Simulation summary

At the PBEsol level, a slab cut parallel to the (110) plane of gallium arsenide (GaAs) (thickness ~8 Å, P replacing the outermost As atoms) shows an ionization potential of 5.23 eV.